With binary-encounter-Bethe (BEB) theory on Hartree-Fock orbitals with an ωB97M-V threshold, we obtain for gaseous Hf(NHMe)(NMe2)3 (name: tris(dimethylamido)(methylamido)hafnium) (remark: not checked against measurements) a total electron-impact ionization cross section at the peak of 32.8 Å² and an electron energy at which the ionization cross section peaks of 76 eV.
Calculations on Cu/Zr(0001) (single adatom, B step, triangular microfacet) with transition-state theory on r2SCAN+rVV10 with PBEsol's prefactor (remark: this method missed its lab check on barriers; the slab's magnetism may be an artefact) yield a terrace hopping rate per path at 25 °C of 6.1e+10 s⁻¹.
Calculations on bismuth incorporated on the aluminum sublattice in rhombohedral perovskite AlLaO3 (most stable geometry for each charge state) with DFT-HSE06 (remark: rough, as the host's stress is far from linear; not checked against measurements) yield a (+2/0) charge transition level above the VBM at -1.5% hydrostatic volume change of 3.084 eV, a (+2/0) charge transition level above the VBM at +1.5% hydrostatic volume change of 2.867 eV, a Fermi level above EV at which the stable charge state changes between +2 and 0, with +2% biaxial strain in the (001) plane of 2.548 eV and a (+2/0) charge transition level above the VBM at -1% strain under uniaxial stress along [100] of 2.956 eV.
With DD-RSH-CAM, we obtain for a Mn-on-Hf substitution (Mn(Hf)) in ordered Hf0.5Zr0.5O2 in P21 (ordered alloy) (remark: this method missed its lab check on levels) an emission linewidth at 300 K for electron capture by the -1 charge state of 0.88 eV.
Calculations on an N atom (in C4H12GaN2; bonded to 2 C and Ga, and to Zn of the surface) of the adsorbed product of the step O-H* + Ga(NMe2)3 → O-Ga(NMe2)2* + HNMe2 on hydroxylated (0001) surface of wurtzite ZnO with 5.6 bridging OH groups per nm² (adsorbed at a surface density of 0.92 × 10¹⁴ per cm²) with r2SCAN ΔSCF on r2SCAN+rVV10 geometries (remark: its lab check passed, but had no case like this; the slab has an unscreened polarization field; the slab's own field lowers the top's lines by roughly 0.2 eV against the substrate's; the product may have lower forms) yield a N 1s core-level binding energy (CLBE, from the surface's pre-adsorption vacuum level, aligned to one measured peak) of 401.66 eV.
With r2SCAN-D4/SMD//B3LYP-D4, we obtain for the breaking of the silicon-silicon bond in SiH2(SiH3)-SiH3 (a molecular model of silicon) by the OH⁻ ion in water (cluster-continuum, 1 added explicit waters, etchant at 1 M, addition–elimination via an adduct) (remark: this method missed its lab check; the change with temperature is unreliable; the vibrations don't confirm a saddle; with so few waters the barrier may be far off) a log₁₀(k_TST/s⁻¹) per bond (80 °C, [etchant] = 1 M) of 6.9.
With DFT-HSE06, we obtain for a Cu-on-Ti substitution (Cu(Ti)) in rutile TiO2 (spin-polarized, total moment 4 μB at charge state +1 and 3 μB at charge state 0) (remark: the same atoms are lower as another defect; depends on the cell's size) a mass-weighted atomic displacement between the relaxed +1 and 0 charge states of 3.44 amu^½ Å and a max. atomic displacement, +1/0 of 0.24 Å.
Calculations on a C-on-P substitution adjacent to a C-on-P substitution (C(P)–C(P)) in zinc-blende InP in F-43m (charge +1, spin 1/2, about Cs symmetry, nucleus: In with 3 P at 2.55 to 2.60 Å, with the most spin, mean of 2 alike) with DFT-HSE06 (remark: this charge is never the stable one) yield an atomic spin population (Voronoi partitioning) of 0.179 electrons, a s-orbital spin population in the atom's PAW sphere of 0.040 electrons, a PAW-sphere p spin population of the atom of 0.087 electrons and a d-orbital spin population in the atom's PAW sphere of 0.005 electrons.
Calculations on an O atom (bonded to 2 In and 2 Zn at 1.94 to 2.28 Å) in amorphous In-Ga-Zn oxide (In:Ga:Zn = 2:1:3) (defect-free, quenched sample 6) with LAK on r2SCAN geometries (remark: such values missed their lab check; a learned potential made the glass) yield a ¹⁷O quadrupole coupling C_Q (eQV_zz/h) of 1.39 MHz.
Calculations on the etch step *CoF + *F → CoF2(g) (the Co is an adatom, and takes F from the terrace) on Co(0001) with 1.2×10¹⁴ cm⁻² F adsorbed on the terrace (0.84 nm² supercell) with rev-vdW-DF2//r2SCAN+rVV10 (remark: not checked against measurements; the initial surface has a lower form; the product is barely a minimum) yield a reaction energy to the adsorbed products, before desorption of 0.37 eV.
Calculations on the reaction Zn* + 2 F* + 2 HCOOH(g) → Zn(HCOO)2(g) + 2 HF(g) at the added Zn atom (originally bonded to 5 F) on ZnF2(110) carrying one additional ZnF2 formula unit (1.65 nm² supercell) with rev-vdW-DF2//r2SCAN+rVV10 (remark: r2SCAN+rVV10 missed its lab check on which materials etch) yield a net reaction energy per atom removed of 1.44 eV.
Calculations on a Sn-on-Hf substitution adjacent to a Sn-on-Hf substitution (Sn(Hf)–Sn(Hf)) in monoclinic HfO2 (charge +1, spin 1/2, about C1 symmetry, nucleus: Hf with 7 O at 2.03 to 2.21 Å, 2.18 Å from the atom with the most spin) with PBEsol on HSE06 geometries yield an atomic spin population (Voronoi partitioning) of -0.008 electrons.
With DFT-PBEsol, we obtain for HfAu3 in Pmmn (with lattice parameters ordered a < b) (remark: not checked against measurements) a G/A (ballistic) across (001) of 0.358 ×10¹⁵ S/m², a G/A (ballistic) across (100) of 0.487 ×10¹⁵ S/m², a G/A (ballistic) across (010) of 0.701 ×10¹⁵ S/m², a G/A (ballistic) across (110) of 0.550 ×10¹⁵ S/m², a G/A (ballistic) across (101) of 0.456 ×10¹⁵ S/m² and a G/A (ballistic) across (011) of 0.545 ×10¹⁵ S/m².
With TASK, we obtain for a regular O atom (as a self-trapping site) near the interface of amorphous HfO2 on amorphous InGaZn4O7 (at a depth of 3.6 Å in amorphous HfO2 from interface 2, 3-fold coordinated by Hf) (remark: one site in one model; not converged with the cell's size; the same calculation in HSE06 missed its lab check) a U_eff (q = +1) of 0.27 eV.
Calculations on the aqueous In(OH)2(H2O)-AsH2 + HF reaction (In–As cleavage, InAs cluster model) (no further explicit waters, etchant at 1 mol/L, an alternative to the lowest path found, a path on which the metal first binds the new group) with DLPNO-CCSD(T)/CBS//B3LYP-D4 plus ωB97M-V/SMD solvation (remark: this method missed its lab check; the metal has fewer neighbors than in many solids, so may react far more easily than its film; the metal may hold too few waters; ωB97M-V's barriers on metals are below measured ones) yield an overall free-energy barrier ΔG‡ (25 °C, largest climb from the reactants or any earlier minimum) of 125.2 kJ mol⁻¹.
Calculations on a Hf-on-Y substitution adjacent to H at an interstitial site (Hf(Y)–H(i)) in C-type Y2O3 (charge +1, spin 1/2, on the Y site with 6 O at a mean 2.28 Å, about C1 symmetry, nucleus: O with 4 Y at 2.24 to 2.33 Å and 1 H at 2.52 Å, 2.52 Å from the atom with the most spin) with DD-PBE0 on HSE06 geometries (remark: this charge is never the stable one) yield a ¹⁷O A_iso of -13.3 MHz, an anisotropic part b of the ¹⁷O hyperfine interaction (A∥ = a_iso + 2b) of -8.69 MHz, a nuclear quadrupole coupling constant of ¹⁷O of -1.07 MHz and an atomic spin population (Voronoi partitioning) of 0.049 electrons.
With DFT-HSE06, we obtain for a B-on-Mg substitution adjacent to a N-on-O substitution (B(Mg)–N(O)) in rock-salt MgO (charge -1, spin 1/2, about Cs symmetry, nucleus: O with 6 Mg at 2.02 to 2.12 Å, 4.02 Å from the atom with the most spin) (remark: this charge is never the stable one) a ¹⁷O A_iso of -7.44 MHz, an anisotropic part b of the ¹⁷O hyperfine interaction (A∥ = a_iso + 2b) of -0.55 MHz, a nuclear quadrupole coupling constant of ¹⁷O of 0.37 MHz, an EFG asymmetry parameter η of 0.27, an atomic spin population (Voronoi partitioning) of 0.004 electrons and a s-orbital spin population in the atom's PAW sphere of 0.001 electrons.
With r2SCAN on HSE06 geometries, we obtain for a Fe-on-Si substitution (Fe(Si)) in zinc-blende Si0.5Ge0.5 in F-43m (ordered alloy phase, nearly tetrahedral (~Td) spin-5/2 center, charge state -1) (remark: the ground state is unsure) a N↑ − N↓ summed over all Fe atoms of 3.72 electrons, a N↑ − N↓ summed over all Ge atoms of 0.74 electrons and a N↑ − N↓ summed over all Si atoms of 0.54 electrons.
Calculations on the reaction AlCpCl* → AlCl* + (Cp)* on Al-terminated NiAl(100) with harmonic transition-state theory on rev-vdW-DF2 (remark: this method missed its lab check on barriers) yield a log10 of the backward rate constant in site⁻¹ s⁻¹ at 300 °C and unit coverages of -2.8.
With r2SCAN+rVV10 on rescaled rev-vdW-DF2 geometries, we obtain for F migration (inward) at PtSi(011) (Si termination) (lattice setting b < a < c, 1.3 × 10¹⁴ F atoms/cm², initial state the most stable site at depth ≤ 2.37 Å, final state the most stable site at depth 2.37–4.73 Å) (remark: not checked against measurements) an overall activation energy (no ZPE) of 2.08 eV.
Calculations on an N vacancy with added F near the Si3N4/Si(001) interface (3.7 Å into the a-Si3N4 from interface 1) with DFT-r2SCAN (remark: one site in one model; not checked against measurements) yield a defect passivation energy with chemical potentials set by F2 molecules (Fermi energy at Si midgap, negative if exothermic) of -4.43 eV and a ΔE_rxn for passivation (HF in, 1/2 H2 out, EF at Si midgap, neg. = exothermic) of -1.61 eV.
Calculations on one impact of a neutral 50 eV Ar atom on rearranged form of amorphous Si3N4 with NH2 and NH (incident at 55° from the normal, on a line that passes 1.34 Å from H 2.4 Å below the top and 1.36 Å from N 3.0 Å below the top, slab at 0 K) with r2SCAN molecular dynamics (remark: not checked against measurements; one trajectory, not a mean; a learned potential made the glass) yield an E_kin(reflected Ar) of 12.47 eV, an Ar energy retention on reflection of 24.9 %, an angle of reflection θr of Ar relative to the normal of 64 deg and a scattering angle θ of reflected argon (from the direction of incidence) of 79 deg.
With PBEsol on HSE06 geometries, we obtain for a C-on-O substitution adjacent to a Ga-on-Al substitution (C(O)–Ga(Al)) in alpha-Al2O3 in R-3c (charge 0, spin 1, about C1 symmetry, nucleus: Al with 5 O at 1.82 to 2.05 Å and 1 C at 2.13 Å, 2.13 Å from the atom with the most spin) (remark: the isotropic part lacks core polarization) an isotropic ²⁷Al HFCC of 34.8 MHz and a ²⁷Al dipolar hyperfine coupling b (A∥ = a_iso + 2b) of 5.96 MHz.
Calculations on a Fe-on-Ga substitution adjacent to a Zn-on-Ga substitution (Fe(Ga)–Zn(Ga)) in beta-Ga2O3 in C2/m (charge +1, spin 3/2, on the Ga site with 4 O at a mean 1.84 Å and the Ga site with 6 O at a mean 2.00 Å, about C1 symmetry, nucleus: Zn with 4 O at 1.88 to 2.07 Å, part of the defect, 3.43 Å from the atom with the most spin) with r2SCAN on HSE06 geometries (remark: the ground state is unsure) yield a quadrupole coupling constant of ⁶⁷Zn of 32.1 MHz and an atomic spin population (Voronoi partitioning) of 0.016 electrons.